We ran r2SCAN+rVV10 on the cubic PbS (100)/β-SiB3 (010) interface and found that its work of separation is 1.42 J/m², its shortest distance across is 1.94 Å and its interface dipole is -1.28 eV.
When the CdSe (10-10)/Pb interface is calculated with r2SCAN, the interface energy is 0.17 J/m².
We ran r2SCAN+rVV10 on the fluorite CaF2 (110)/hexagonal MoN (10-10) interface (remark: an idealized interface; this method failed its lab check) and found that its inverse interface capacitance with frozen ions is 3.4 m²/F and its added equivalent oxide thickness with frozen ions is 1.2 Å.
When Al (111) on top of S-ended Ti2SC (0001) is calculated with r2SCAN+rVV10, the work of separation is 1.62 J/m², the work of adhesion (at most twice the metal's surface energy) is 1.62 J/m², the contact angle is 55 degrees and the spacing is 2.16 Å.
When P63/mmc BN(0001) on P-3m1 SnS2(0001) is calculated with r2SCAN+rVV10 with HSE06 band edges, the valence offset (film less substrate) is 0.83 eV and the conduction offset (film less substrate) is 4.06 eV.
When orthorhombic PbZrO3 (100) on top of cubic BAs (110) is calculated with r2SCAN+rVV10 with HSE06 band edges, the valence offset (film less substrate) is -0.92 eV and the conduction offset (film less substrate) is 0.86 eV.
We ran r2SCAN with HSE06 band edges on the BAs (110)/TiCo2 interface (remark: this method failed its lab check) and found that its electron barrier is 1.32 eV and its hole barrier is 0.44 eV.
We ran r2SCAN+rVV10 on the HfO2 (011) (Pbca)/hexagonal Ti (0001) interface (remark: an idealized interface; this method failed its lab check) and found that its inverse interface capacitance with frozen ions is -1.9 m²/F and its added equivalent oxide thickness with frozen ions is -0.7 Å.
When IrSi on Si(111), with segregated Sn is calculated with r2SCAN, the interface energy is 0.93 J/m².
We ran r2SCAN on the InP (100)/HfIr3 interface and found that its interface energy is 0.24 J/m².
When Fe (110) on top of ZnF2 (110) is calculated with r2SCAN+rVV10 (remark: this method failed a lab check: a work of adhesion's change between two substrates), the work of separation is 1.09 J/m², the work of adhesion (at most twice the metal's surface energy) is 1.09 J/m² and the contact angle is 128 degrees.
We ran r2SCAN+rVV10 on the δ-NbN (100)/hexagonal MoS2 (0001) interface (remark: this method failed a lab check: work of separation) and found that its work of separation is 0.84 J/m².
When P-6m2 MoP(10-10) on Ia-3 In2O3(100) is calculated with r2SCAN+rVV10, the shortest distance across is 1.57 Å and the interface dipole is -0.32 eV.
We ran r2SCAN on the CdS (10-10)/PtGe2 interface and found that its interface energy is 1.00 J/m².
We ran r2SCAN+rVV10 on Pt (001) on top of BeAl2O4 (101) (remark: this method failed a lab check: a work of adhesion's change between two substrates) and found that its work of separation is 1.69 J/m², its work of adhesion (at most twice the metal's surface energy) is 1.69 J/m² and its contact angle is 109 degrees.
When the 4H-SiC (000-1)/TiSi interface is calculated with r2SCAN, the interface energy is 1.87 J/m².
We ran r2SCAN+rVV10 on P63/mmc BN(0001) on Fm-3m CoSi2(111) (remark: an idealized interface; this method failed its lab check) and found that its inverse interface capacitance with relaxed ions is 2.9 m²/F and its added equivalent oxide thickness with relaxed ions is 1.0 Å.
We ran r2SCAN with HSE06 band edges on TaSi2 on Si(110), with segregated S (remark: this method failed its lab check) and found that its electron barrier is 0.23 eV and its hole barrier is 0.89 eV.
We ran r2SCAN+rVV10 on the CdSb-type ZnAs (010)/rhombohedral SrCN2 (01-12) interface and found that its work of separation is 0.68 J/m², its shortest distance across is 2.02 Å and its interface dipole is 1.13 eV.
We ran r2SCAN+rVV10 with HSE06 band edges on cubic PbS (110) covered by hexagonal NiAs (10-10) (remark: this method failed a lab check: a barrier's change between two metals on one substrate) and found that its hole barrier is 0.39 eV.
We ran r2SCAN+rVV10 on Fm-3m NbC(100) on R-3m Bi4Te3(01-15) (remark: this method failed a lab check: work of separation) and found that its work of separation is 0.81 J/m².
When the orthorhombic PbZrO3 (001) (distorted by relaxation)/hexagonal WC (10-10) interface is calculated with r2SCAN+rVV10 (remark: this method missed its lab check), the electronic permittivity of the film along the normal is 5.73.
When the cubic HfN (100)/orthorhombic PtO2 (110) interface is calculated with r2SCAN+rVV10 (remark: this method failed a lab check: work of separation), the work of separation is 4.88 J/m².
We ran r2SCAN with hybrid band edges on a-DyLaO3/GaN (remark: a learned potential made the glass; 4f levels left out) and found that its hole barrier is 0.487 eV.
We ran r2SCAN with HSE06 band edges on the H-terminated diamond (110)/Na interface (remark: this method failed its lab check) and found that its electron barrier is 4.39 eV and its hole barrier is 0.90 eV.
When the tetragonal CoGa3 (100)/hexagonal NbSi2 (10-10) interface is calculated with r2SCAN+rVV10, the work of separation is 2.96 J/m², the shortest distance across is 2.20 Å and the contact potential is 0.63 eV.
When Si0.25Ge0.75/Ge on Ge(110) is calculated with HSE06+SOC, the electron barrier from the first layer into the second is 0.031 eV, the hole barrier from the first layer into the second is -0.165 eV, the calculated first layer's gap is 0.850 eV and the calculated second layer's gap is 0.716 eV.
We ran r2SCAN on the 3C-SiC (100)/Hf3Ge2 interface and found that its interface energy is 1.65 J/m².
We ran r2SCAN on the InGaP2 (110)/Ti5Si3 interface and found that its interface energy is 0.22 J/m².
When cubic MgAl2O4 (100) on top of defect chalcopyrite ZnAl2Se4 (100) is calculated with r2SCAN+rVV10 with HSE06 band edges, the valence offset (film less substrate) is -2.72 eV and the conduction offset (film less substrate) is 1.32 eV.
When the WC-type MoP (0001)/L12 VRh3 (111) interface is calculated with r2SCAN+rVV10, the work of separation is 5.39 J/m², the shortest distance across is 2.47 Å and the contact potential is -0.86 eV.
We ran r2SCAN+rVV10 with HSE06 band edges on tetragonal Cu2HgSiTe4 (001) covered by β-WP2 (010) (remark: this method failed a lab check: a barrier's change between two metals on one substrate) and found that its electron barrier is 0.20 eV and its hole barrier is 0.49 eV.